First-principles data

Na$_2$Sr$_7$O$_8$ (space group #164) by G₀W₀@r²SCAN -> computed band gap by G0W0 5.71 eV
BaSrZnTeO$_6$ (space group #216) by G₀W₀@r²SCAN -> computed band gap by G0W0 3.58 eV
GeP$_2$S$_6$ (space group #146) by G₀W₀@r²SCAN -> computed band gap by G0W0 1.97 eV
BiSc$_2$SbO$_8$ (space group #3) by G₀W₀@r²SCAN -> computed band gap by G0W0 3.52 eV
Pb3Zr2TiO12 (space group P2/c) by G₀W₀@r²SCAN -> computed band gap by G0W0 1.85 eV
PbGe$_4$O$_{10}$ (space group #58) by G₀W₀@r²SCAN -> computed band gap by G0W0 2.75 eV
CaSiN$_2$ (space group #122) by G₀W₀@r²SCAN -> computed band gap by G0W0 6.24 eV [experiment: CaSiN2 (orthorhombic, Pbca): optical gap 4.16 eV (powder, diffuse reflection spectrum)]
Ti6WO15 (space group P21/m) by G₀W₀@r²SCAN -> computed band gap by G0W0 2.85 eV
FrAc$_2$SbTe$_2$ (space group #164) by G₀W₀@r²SCAN -> computed band gap by G0W0 1.68 eV
GaSbO4 (space group I41md) by G₀W₀@r²SCAN -> computed band gap by G0W0 3.50 eV
orthorhombic Ba3AlO3NHF (space group #62) by G₀W₀@r²SCAN -> computed band gap by G0W0 5.62 eV
Y$_3$AlO$_6$ (space group #36) by G₀W₀@r²SCAN -> computed band gap by G0W0 6.77 eV
rock-salt SrO (space group #225) by G₀W₀@r²SCAN -> computed band gap by G0W0 5.62 eV [experiment: band gap 5.8 eV]
AcSiSe$_3$ (space group #14) by G₀W₀@r²SCAN -> computed band gap by G0W0 3.72 eV
W$_2$Sb$_2$O$_{11}$ (space group #155) by G₀W₀@r²SCAN -> computed band gap by G0W0 5.38 eV
Sr2NdN2Cl (space group P-3m1) by G₀W₀@r²SCAN (remark: 4f levels left out) -> computed band gap by G0W0 2.23 eV